Calculated properties

At the LDA (VWN) level, ZrPt3 (I4/mmm, tetragonal) (in the ZrAl3 lattice) shows a DOS near E_F (about ±0.2 eV) of 0.506 states/eV per atom and an average band velocity magnitude at E_F of 4.423 10⁵ m/s. According to GGA-PBEsol, ReNiSn (F-43m, cubic) has a cell volume per atom of 16.7 Å³/atom.